First-principles data

## Cs4Cd2SnSi (space group Amm2)
HSE results
computed band gap: 0.6 eV

## CaS2 (space group Cmcm)
HSE results
energy of formation: -1.4 eV per atom